orthorhombic MgCd2Se3 (010) surface (#44), 6.4 Å slab / PBEsol+D3(BJ) / electron affinity (EA): 4.08 eV
NbW4Mo (Amm2), (010) surface, 9.5 Å film / r2SCAN meta-GGA (remark: doubtful: the cells may differ in a second way, such as a distortion that only some of them made, so their differences needn't come from the stated change) / WF: 4.24 eV
rhombohedral TaCoNiSi3 (11-20) surface (#160), 7.7 Å slab / HSE12s / theoretical energy band gap: 0.00 eV
tetragonal ScFeSi (100) surface (#139), 7.7 Å slab / r2SCAN meta-GGA (remark: doubtful) / WF: 3.95 eV
HfTi2GeO8 (Pm), neutral Ge interstitial, 24-atom cell, from the pure elements / HSE06 hybrid DFT (remark: doubtful: it includes the strain energy of another functional's geometry) / formation energy: 2.30 eV
tetragonal Pd2AuCu3 (110) surface (#123), 6.4 Å slab / r²SCAN+rVV10 / density of states N(E) averaged over approximately EF ± 0.2 eV: 0.328 states/eV per atom
tetragonal FePtCu2 (#119), Pd-on-Pt substitution, 1 of 8 replaced / r²SCAN+rVV10 (remark: doubtful: it includes the strain energy of another functional's geometry) / energy of substitution: 0.45 eV
Tl2Cu2HfS4 (C2/m) / PET-MAD-S 1.6 (machine-learned potential) / Hill-averaged shear modulus GH: 20.68 GPa / Young's modulus (Voigt–Reuss–Hill average): 53.53 GPa / isotropic Poisson ratio (VRH): 0.294 / longitudinal wave velocity of the polycrystalline aggregate: 3.107 km/s / polycrystalline transverse sound velocity: 1.678 km/s / Debye characteristic temperature from elastic data: 201.6 K
Heusler MnRu2Sn (110) surface, 8.7 Å slab / SevenNet-0 (machine-learned potential) (remark: not the ground state) / E_surf: 1.78 J m-2
tetragonal CaTiIr2Ge (#119) / DFT (PBEsol) / bulk modulus B0: 143 GPa
AgInTe2 (I-42d), Au substituting for In, 1 in 8 / r²SCAN+SOC (remark: doubtful: it includes the strain energy of another functional's geometry) / energy of substitution: 1.76 eV
zircon gadolinium vanadate, Br-on-O substitution, 1 of 24 replaced / DFT (PBEsol) / cell length a: 7.248 Å / lattice parameter c: 6.370 Å / mean dopant–nearest-neighbour distance: 2.332 Å / relative variation of the volume per atom: 2.939 %
orthorhombic EuCrO3 (100) surface (#62), 8.1 Å slab / HSE06 hybrid DFT (remark: not the ground state) / total magnetic moment per atom: 1.80 μ_B/atom
ilmenite nickel titanium oxide (#148), La-on-Ti substitution, 1 of 8 replaced / DFT (PBEsol) (remark: not the ground state) / cell spin magnetic moment: 15 μ_B / highest spin moment of any atom: 1.464 μ_B
triclinic BaIrO5 (#2) / vdW-DF-cx / density of states N(E) averaged over approximately EF ± 0.4 eV: 0.588 states/eV per atom
triclinic Cd5ZnSe5Te (#1) / evGW@r²SCAN / theoretical largest gap near EF: 1.446 eV / theoretical HOMO-LUMO gap: 1.446 eV
Ta2GaC MAX phase (#194) / HSE12 / density of states N(E) averaged over approximately EF ± 0.4 eV: 0.256 states/eV per atom
tetragonal Hg2SiTe4 (101) surface (#121), 16.7 Å slab / PET-MAD-S 1.6 (machine-learned potential) / E_surf: 0.16 J m-2
FeIr3 (P4/mmm), Bi substituting for Ir (site 2 of 2), 1 in 24 / r2SCAN meta-GGA / energy of substitution: 1.92 eV
CaCrO3 (Pnma), (001) surface, 5.2 Å film / HSE06 hybrid DFT (remark: not the ground state) / theoretical energy band gap: 2.30 eV
tetragonal CaPdNiP2 (#119) / MACE-MPA-0 (machine-learned potential) / cell volume per atom: 15.7 Å^3/atom
orthorhombic YPdGa2 (#63), Ge-on-Ga substitution, 1 of 16 replaced / HSE03 / density of states N(E) averaged over approximately EF ± 0.4 eV: 0.327 states/eV per atom
AgGaSeS (Pc) / r2SCAN meta-GGA / formation energy per atom: -0.59 eV/atom
thortveitite (Sc2Si2O7) (C2/m), Ru substituting for Si, 1 in 8 / mBEEF (remark: doubtful: it includes the strain energy of another functional's geometry) / energy of substitution: 7.26 eV
orthorhombic ScLuS3 (#62) / r2SCAN meta-GGA / hole effective mass (harmonic mean over directions): 0.556 m_0
MgZn2S2Se (Imm2), (100) surface, 7.8 Å film / HSE06 hybrid DFT / theoretical energy band gap: 3.45 eV
monoclinic PdNi4 (100) surface (#12), 10.8 Å slab / DFT (PBEsol) / total magnetic moment per atom: 0.60 μ_B/atom
CaZnTeO5 (C2/c), Cd substituting for Zn, 1 in 4 / HSE06 hybrid DFT / theoretical largest gap near EF: 3.704 eV / theoretical HOMO-LUMO gap: 3.704 eV
tetragonal GaSnBi (#107) / MVS / density of states N(E) averaged over approximately EF ± 0.2 eV: 0.491 states/eV per atom / mean Fermi speed: 11.87 10⁵ m/s
C14 Be2Re (10-10) surface, 7.5 Å slab / r2SCAN meta-GGA / E_surf: 3.88 J m-2
cubic ZrTaCo4 (#216), Al-on-Co substitution, 1 of 16 replaced / MACE-MPA-0 (machine-learned potential) / energy of substitution: -0.67 eV
monoclinic WMo4S5Se5 (#8), isolated sheet, 1 layer thick / HSE06+D3(BJ) / theoretical energy band gap: 2.04 eV